Formula & System & Method & Remark & Result \\
\hline
clean NiAl(110) surface & ordered monolayer of the sulfonic acid C18H38O3S (R-SO3H → RSO3* + ½ H2, R = octadecyl), 3.46 molecules per nm², 2 per cell & r²SCAN+rVV10 on rev-vdW-DF2 geometries & not checked against measurements & monolayer formation energy per molecule from the uncoated substrate and the vapor (negative values favorable) -3.29 eV; work function of the unfunctionalized surface 4.88 eV \\
bare monoclinic ZrO2(-111) & ordered monolayer of the amine C10H6F17N (R-NH2 → RNH2*, R = 1H,1H,2H,2H-perfluorodecyl), 3.38 molecules per nm², 3 per cell & BEEF-vdW on rev-vdW-DF2 geometries & not checked against measurements & monolayer formation energy per molecule from the uncoated substrate and the vapor (negative values favorable) -1.59 eV \\
clean Cu(100) & ordered monolayer of the carboxylic acid C7H5F9O2 (R-COOH → RCOO* + ½ H2, R = 1H,1H,2H,2H-perfluorohexyl), 2.25 molecules per nm², 1 per cell & r²SCAN+rVV10 on rev-vdW-DF2 geometries & not checked against measurements & monolayer formation energy per molecule from the uncoated substrate and the vapor (negative values favorable) -1.71 eV; work function of the unfunctionalized surface 4.65 eV \\
pristine α-Al2O3(1-102) & ordered monolayer of the sulfonic acid C10H5F17O3S (R-SO3H → RSO3* + H*, R = 1H,1H,2H,2H-perfluorodecyl, H* on a surface anion), 2.74 molecules per nm², 2 per cell & rev-vdW-DF2 & not checked against measurements & monolayer formation energy per molecule from the uncoated substrate and the vapor (negative values favorable) -4.00 eV; ΔE_rxn per unit area (vs uncoated surface + gas, negative if exothermic) -11.0 eV/nm² \\
bare Ru(0001) & ordered monolayer of the sulfonic acid C10H5F17O3S (R-SO3H → RSO3* + ½ H2, R = 1H,1H,2H,2H-perfluorodecyl), 2.27 molecules per nm², 1 per cell & r²SCAN+rVV10 on rev-vdW-DF2 geometries & not checked against measurements & monolayer formation energy per molecule from the uncoated substrate and the vapor (negative values favorable) -2.66 eV; work function of the unfunctionalized surface 5.16 eV \\
clean Re(0001) & ordered monolayer of the amine C4H11N (R-NH2 → RNH2*, R = butyl), 5.08 molecules per nm², 1 per cell & r²SCAN+rVV10 on rev-vdW-DF2 geometries & not checked against measurements & monolayer formation energy per molecule from the uncoated substrate and the vapor (negative values favorable) -1.27 eV; work function of the unfunctionalized surface 5.16 eV \\
clean Ir(111) & ordered monolayer of the carboxylic acid C12H24O2 (R-COOH → RCOO* + ½ H2, R = undecyl), 5.24 molecules per nm², 1 per cell & rev-vdW-DF2 & not checked against measurements; a thicker slab probably binds a little more strongly & monolayer formation energy per molecule from the uncoated substrate and the vapor (negative values favorable) -1.57 eV; ΔE_rxn per unit area (vs uncoated surface + gas, negative if exothermic) -8.2 eV/nm² \\
clean AlN(10-10) surface & ordered monolayer of the carboxylic acid C8H8O2 (R-COOH → RCOO* + H*, R = benzyl, H* on a surface anion), 3.24 molecules per nm², 1 per cell & rev-vdW-DF2 & not checked against measurements & monolayer formation energy per molecule from the uncoated substrate and the vapor (negative values favorable) -4.99 eV; ΔE_rxn per unit area (vs uncoated surface + gas, negative if exothermic) -16.2 eV/nm² \\